Computed values

Pt(111) with its terrace covered by 5.6 Cl per nm², etch step *PtCl + *Cl → PtCl2(g) (the Pt is an adatom, and takes Cl from the terrace), surface area of 1.07 nm² per cell; r2SCAN+rVV10 (remark: not checked against measurements; its electronic state is in doubt; the open-shell product is less sure; the saddle may be that of another motion); overall barrier including desorption (largest rise from any state to a later one) 3.26 eV
mono-H-terminated Si(100)-(2×1) (one H bonded to each dimer atom), etch step (*Si)SiF3 → *SiF + SiF2(g) (SiF2 leaving; once the site has reacted with 2 HF), surface area of 1.18 nm² per cell; r2SCAN+rVV10 (remark: this method missed its lab check on barriers); forward activation energy 2.21 eV; barrier for the reverse step, starting from the adsorbed products 0.31 eV; overall barrier including desorption (largest rise from any state to a later one) 2.27 eV
clean Co(0001) surface, O atom (bonded to H and C) of intact adsorbed HCOOH, adsorbate coverage of 1.19 per nm²; r2SCAN on r2SCAN+rVV10 geometries; atoms-in-molecules (AIM) charge on O in the ground state -1.23 e; Bader charge of O with the core hole (hole charge included) -0.80 e; adsorbate Bader electron gain in the core-hole state (overstates charge transfer) 0.72
amorphous InGaZnO₄ surface with 6.9 OH nm⁻², etch step HF(g) → F (on 1 In) + H (on 1 O) (HF splitting its H-F bond, starting over Zn and O), surface area of 1.16 nm² per cell; ωB97M-V//r2SCAN+rVV10 (remark: not checked against measurements; one patch of a glass that a learned potential made; other bonds change too; the surface is metastable, as it has a lower form); net energy change ΔE from infinitely separated reactants to the lowest-energy product structure found for the same dissociation (whether or not bonded as in the equation) -0.92 eV
missing oxygen atom near the interface of o-Hf₀.₅Zr₀.₅O₂(100) on a-SiO₂, interface 2, depth 3.3 Å into a-SiO₂, 2 silicon neighbors; HISS (remark: one site in one model; the same calculation in HSE06 missed its lab check); ε(+2/0) above the valence band of orthorhombic-phase Hf₀.₅Zr₀.₅O₂ 2.12 eV
isolated neutral P–Co diatomic system, energetically most favorable electronic state identified; scalar-relativistic r2SCAN; splitting between the two lowest-energy electron configurations found (R = 2 Å) 0.08 eV
an intermediate of the gas-phase ligand exchange Co(CH2CHCH2)(CO)3 + AlH3 → CoH(CO)3 + AlH2(CH2CHCH2), singlet, with both the old and the new bonds, off the path; PBE0-D3(BJ)//ωB97X-D3(BJ) (ωB97X-V for some structures) (remark: not checked against measurements); H_rel (298 K, separated reactants as zero) -64.1 kJ/mol
tungsten at the coincidence-lattice interface of copper (111) with the (0001) face of β-phase Si₃N₄, one solute atom per 0.50 nm², with Si₃N₄ strained -0.3% and -0.3% to fit a 9:1 surface-cell match at 0° rotation; r2SCAN (remark: this method missed its lab check; an idealized interface, with no sites tried inside the Si3N4; the conductor would break within itself first; the fracture surfaces are metastable); effect of solute on work of separation, per solute atom, Rice-Wang (positive = cohesion-enhancing, negative = embrittling), Cu-side fracture surface carrying the solute 0.64 eV; W_sep(segregated) − W_sep(clean), solute on the Cu free surface 0.21 J m-2
H-elimination step cyclo[CH₂CH₂CH₂CHCH]* → cyclo[CH₂CH₂CHCHCH]* + H* on an Rh(211) slab; harmonic transition-state theory on RPBE//rev-vdW-DF2; log10 kf(200 °C) in s⁻¹ 10.7; log10 kf(300 °C) in s⁻¹ 11.1; log10 kf(400 °C) in s⁻¹ 11.5; log10 of the reverse rate constant in s⁻¹ at 300 °C, per site at unit coverages 7.5; log10 of the reactive sticking coefficient at 300 °C -0.4
gas-phase reaction Mo(MeCp)(CO)2(NO) → Mo(MeCp)(CO)2 + NO; r2SCAN-D4//PBE0-D3(BJ) (remark: not checked against measurements; a ground state's spin is unsure); BDE at 298 K 370.0 kJ/mol
amorphous Ga-Zn-O with Ga:Zn = 1:2, O atom (bonded to 4 Zn; 2.99 Å from the defect) at interstitial H (charge +1; as a hydroxyl; nearest metals Ga at 2.4 Å, Zn at 2.4 Å, Zn at 2.4 Å, Zn at 2.7 Å and Zn at 2.9 Å); HSE06 on r2SCAN geometries (remark: such values missed their lab check; a learned potential made the glass; includes a lasting rearrangement of the glass); ¹⁷O quadrupole coupling constant (C_Q) 2.67 MHz
α-cristobalite SiO₂(101) slab with single (Q3) silanols at a coverage of 4.9 nm⁻², C atom (in C6H20InN3; bonded to 3 H and N; 1.5 Å above the adsorbate-free surface's top heavy atom; one of 5 alike) of reacted In(NMe2)3 (turned into C6H20InN3 (with H2 from the slab, on O)), adsorbate coverage of 0.61 per nm²; PBEsol ΔSCF on r2SCAN+rVV10 geometries (remark: its lab check passed, but had no case like this; other products may be lower); C 1s core ionization energy (relative to the vacuum level of the surface with no adsorbate, calibrated using one experimental peak) 292.00 eV
Zr adatom on free-standing 1L 1H-TaS₂ with one V_Ta point defect, at its final position after adsorption; rev-vdW-DF2; QB(Zr) 1.83 e; Hirshfeld magnetic moment of Zr 0.00 μB; net spin magnetization 0 μB; nearest-neighbor Zr–S distance 2.34 angstrom
TaH3Cp2 adsorbed on Si-terminated TaSi2(10-12); rev-vdW-DF2 (remark: this method missed its lab check on binding energies); adsorption free energy in the harmonic approximation at 200 °C and 10 Pa -0.01 eV; adsorption free energy in the harmonic approximation at 300 °C and 10 Pa 0.27 eV; adsorption free energy in the harmonic approximation at 400 °C and 10 Pa 0.54 eV
gaseous Co(acac)⁺, quartet, cation of: (acetylacetonato)cobalt; r2SCAN-D4//ωB97X-D3(BJ); change in electronic energy from quartet to doublet 0.28 eV
Al at the Σ5 (210)[001] symmetric tilt grain boundary in fcc Ir, substituting for Ir, 1.21 solute atoms per nm²; r2SCAN + Landauer transport (remark: this method missed its lab check on pure metals' clean boundaries; may not be converged); ΔRA relative to the clean boundary 0.116 fΩ m²; specific resistance (resistance × area) 0.572 fΩ m²; mean electron reflection probability 54.0 %; Landauer conductance per unit area 0.9441 ×10¹⁵ S/m²
the gas-phase reaction SiH3N(C(CH3)(NCH(CH3)2))(CH(CH3)2) → SiHN(C(CH3)(NCH(CH3)2))(CH(CH3)2) + H2; optB88-vdW//PBE0-D3(BJ) (remark: not checked against measurements); enthalpy change for the reaction at 298 K 86.7 kJ/mol
interstitial C inside the layer in free-standing monolayer 1T-SnS2; r2SCAN+rVV10 (remark: the same atoms are lower as another defect; such values missed their lab check); double acceptor level (1-/2-) above Ev 2.62 eV; double acceptor level (1-/2-) below Ec -0.66 eV; (-1/-2) transition level referenced to vacuum -4.50 eV
gaseous AlCl2(OPh), name: dichloro(phenoxo)aluminium; binary-encounter-Bethe (BEB) theory on Hartree-Fock orbitals with an ωB97M-V threshold (remark: not checked against measurements); k_ion (Maxwellian electrons, kBT = 2 eV) 5.9e-16 m³/s; k_ion (Maxwellian electrons, kBT = 3 eV) 4.4e-15 m³/s; k_ion (Maxwellian electrons, kBT = 5 eV) 2.8e-14 m³/s; k_ion (Maxwellian electrons, kBT = 10 eV) 1.4e-13 m³/s
clean Mo(110) surface, reaction Mo(CO)6 → Mo(CO)5* + CO* at a full inhibitor layer of CF3COOH (bound by CF3COOH → C2OF3* + O* + ½ H2; 3.9 per nm²), A = 1.54 nm² per cell; r2SCAN+rVV10 (remark: not checked against measurements; from a constrained structure, not a true saddle); saddle-point energy relative to the isolated reactants 0.63 eV; Ea from the adsorbed state 1.28 eV; ΔE‡ shift of the TS level by the inhibitor (inhibited − uninhibited, best site on each) 5.94 eV
O vacancy that has trapped two H in amorphous In–Ga–Zn oxide of composition In:Ga:Zn = 2:1:1, average over sites; HISS (remark: a learned potential made the glass; not checked against measurements); easiest single-hop barrier for hydrogen migration among the metal cations, charge state 0 0.60 eV; lowest one-step barrier height ΔE‡ from a pair of M–H species to M–H plus hydroxyl (q = 0) 1.21 eV
CH3CH2CH2CH adsorbed on Si-terminated ZrSi2(021) (axes c < a < b); optB88-vdW//rev-vdW-DF2 (remark: the same calculation in rev-vdW-DF2 missed its lab check); reaction energy of formation from gaseous CH₄ and gaseous H₂ 2.22 eV
B₂H₆ on a Ge(100)-(2×1) slab whose dimer atoms each carry one Cl, undissociated, 0.78 molecules/nm²; HSE06-D3//r2SCAN+rVV10 (remark: not checked against measurements); ΔE_ads (negative means binding) -0.20 eV
wurtzite GaN doped with 16.7% Gd on the cation sites, (0001)-oriented film at +3% biaxial strain, single Ga₄₀Gd₈N₄₈ special quasirandom structure; LDA (remark: not checked against measurements); thickness coupling coefficient kt² 9.6 %
single Sn atom adsorbed on a free-standing 1H-MoS₂ monolayer containing one substitutional Nb at one Mo site, at the highest point of the minimum-energy path through the sheet; r2SCAN+rVV10; energy penalty for distorting the sheet 7.62 eV
β-Si3N4(0001) with 6.0 NH2 and 6.0 NH per nm², reaction N-MoF5* + NH3 + NH3 → N-MoF4(NH2)* + NH3·HF (co-reactant's ligand exchange; following N-H* + MoF6 → N-MoF5* + HF; the grafted Mo is bonded to one N of the surface; one surface proton has also moved), 1.50 nm² cell; transition-state theory on r2SCAN+rVV10 (remark: this method missed its lab check on barriers; the products lie above the transition state; the relay never takes the proton); log10 of the rate coefficient in s⁻¹ for crossing the barrier out of the adsorbed state at 100 °C 2.4; log10 of the rate coefficient in s⁻¹ for crossing the barrier out of the adsorbed state at 200 °C 4.3; log10 of the rate coefficient in s⁻¹ for crossing the barrier out of the adsorbed state at 300 °C 5.6; log10 of the rate coefficient in s⁻¹ for crossing the barrier out of the adsorbed state at 400 °C 6.5
gallium monoarsenide in F-43m, #216, ordered alloy with C substituting for 1 of 8 As atoms, cell formula Ga₈As₇C, SG F-43m, charge 0, tensile axis [111], other σij = 0; r2SCAN; transverse strain perpendicular to the loading direction and to [1-10] at 13.1% tensile strain -1.9 %; transverse strain perpendicular to the loading direction and to [1-10] at 13.8% tensile strain -1.9 %; transverse strain perpendicular to the loading direction and to [1-10] at 14.4% tensile strain -1.9 %; transverse strain perpendicular to the loading direction and to [1-10] at 15% tensile strain -1.9 %
lead zirconate titanate 50/50 in R3m, #160, tantalum replacing zirconium, at the chemical-potential limit giving the lowest formation energy, Δμ(Ta) = -5.25 eV, Δμ(Zr) = -6.26 eV (elemental references); r2SCAN with HSE06 band edges (remark: not checked against measurements); formation energy (charge +1, Fermi level at VBM) -2.30 eV; defect formation enthalpy with the Fermi energy at midgap -0.36 eV
Ga₂O₃ in the amorphous phase, Ga atom (bonded to 4 O at 1.84 to 1.90 Å) (the lower in coupling of 2 such), quenched, defect-free, sample ID 4; LAK on r2SCAN geometries (remark: such values missed their lab check; a learned potential made the glass); C_Q(⁷¹Ga) 12.6 MHz
vacant O site near the boundary between non-crystalline Al₂O₃ and non-crystalline In₃GaZn₂O₈, 0.4 Å deep in a-Al₂O₃, measured from interface 1; HISS (remark: one site in one model; shallow levels aren't counted; a lower structure may be missing); stable charge q between the valence and conduction band edges of a-In₃GaZn₂O₈ 2 e
vacant O site near the boundary between non-crystalline Al₂O₃ and non-crystalline InGaZnO₄, 5.1 Å into the amorphous Al2O3 from interface 2, total charge 0, reaction: the O vacancy + H2 → 2 H on its cations; r2SCAN + transition-state theory with a kT/h prefactor (remark: one path at one site in one model; not checked against measurements); log10(kf/s⁻¹) with zero-point energy correction at 125 °C 6.5; log10(kf/s⁻¹) with zero-point energy correction at 400 °C 9.4; common logarithm of the zero-point-corrected back-reaction rate in s⁻¹ at 125 °C -7.0; common logarithm of the zero-point-corrected back-reaction rate in s⁻¹ at 400 °C 1.3
gaseous OsI2⁻, quartet, anion of: osmium diiodide; ωB97X-D3(BJ); harmonic wavenumber of normal mode 1 of 4 in order of increasing frequency 45 cm^-1; harmonic wavenumber of normal mode 2 of 4 in order of increasing frequency 46 cm^-1; harmonic wavenumber of normal mode 3 of 4 in order of increasing frequency 161 cm^-1; harmonic wavenumber of normal mode 4 of 4 in order of increasing frequency 219 cm^-1